First-principles data

| formula | space group | system | functional | remark | result |
|---|---|---|---|---|---|
| HfRh$_{3}$B | Pm-3m, No. 221 | point defect Sc$_\text{Hf}$, 1 in 7 | hybrid DFT (HSE06) | - | calculated energy gap between occupied and unoccupied states 0.000 eV |
| In$_{2}$Ga$_{4}$AlSb$_{7}$ | Imm2, No. 44 | point defect Te$_\text{Sb}$ (next to 1 Ga and 3 In), 1 in 14 | optPBE-vdW | - | calculated energy gap between occupied and unoccupied states 0.000 eV |
| Pb$_{3}$CdS$_{2}$Te$_{2}$ | Pm, No. 6 | - | DFT (LDA) | - | calculated energy gap between occupied and unoccupied states 0.182 eV |
| GeBi$_{2}$Se$_{4}$ | R-3m, No. 166 | point defect Ti$_\text{Bi}$, 1 in 8 | r2SCAN+rVV10 | - | calculated energy gap between occupied and unoccupied states 0.065 eV |
| MgZn$_{2}$S$_{2}$Se | Imm2, No. 44 | point defect Sb$_\text{Mg}$, 1 in 9 | GW (G0W0 from r2SCAN) | - | calculated energy gap between occupied and unoccupied states 1.136 eV |
| Pb$_{4}$SnS$_{3}$Se$_{2}$ | Imm2, No. 44 | point defect Pb$_\text{Se}$[0] (next to 6 Pb), 30-atom cell | DFT (PBEsol) | - | calculated energy gap between occupied and unoccupied states 0.000 eV |
| In$_{7}$AlP$_{7}$As | Pm, No. 6 | point defect V$_\text{P}$[0] (site 6 of 7), 32-atom cell | hybrid DFT (HSE06) | - | calculated energy gap between occupied and unoccupied states 0.000 eV |
| ZrPdAs | P6$_{3}$/mmc, No. 194 | point defect Ag$_\text{Pd}$, 1 in 12 | hybrid DFT (HSE06) | - | calculated energy gap between occupied and unoccupied states 0.000 eV |
| Ir$_{3}$In$_{7}$ | Im-3m, No. 229 | point defect Ir$_\text{In}$[0] (7-fold site), 40-atom cell | DFT (r2SCAN) | doubtful: the moment doesn't fit the electron count, so bands are partly filled on this k-mesh | calculated energy gap between occupied and unoccupied states 0.000 eV |
| CsPSSe2 | Immm | Bi substituting for Se, 1 in 16 | rev-vdW-DF2 | - | calculated energy gap between occupied and unoccupied states 0.203 eV |
| Ag2HgSnSTe3 | Cm | - | optB88-vdW | - | calculated energy gap between occupied and unoccupied states 0.061 eV |
| Cd$_{2}$Hg$_{2}$Zn$_{3}$Te$_{7}$ | Cm, No. 8 | point defect As$_\text{Te}$ (site 2 of 7), 1 in 21 | hybrid DFT (HSE06) | - | calculated energy gap between occupied and unoccupied states 0.000 eV |
| Cs$_{2}$TlCl$_{5}$ | I4mm, No. 107 | point defect V$_\text{Tl}$[0], 32-atom cell | hybrid DFT (HSE06) | - | calculated energy gap between occupied and unoccupied states 1.548 eV; net spin magnetisation per cell 1 μ_B; max. atomic spin moment m$_{s}$ 0.337 μ_B |
| chromium oxide trifluoride (CrOF$_{3}$) | P4$_{1}$, No. 76 | point defect V$_\text{F}$[0] (site 2 of 3), 40-atom cell | DFT (r2SCAN) | - | calculated energy gap between occupied and unoccupied states 0.556 eV |
| GaAl2BAs4 | R3m | neutral Al-on-As antisite (next to 1 Al and 3 B), 32-atom cell | DFT (LDA) | doubtful: the moment doesn't fit the electron count, so bands are partly filled on this k-mesh | calculated energy gap between occupied and unoccupied states 0.000 eV |
| Zn$_{2}$SSe | Pm, No. 6 | point defect Sb$_\text{S}$ (site 1 of 3), 1 in 6 | LDA+U | - | calculated energy gap between occupied and unoccupied states 0.000 eV |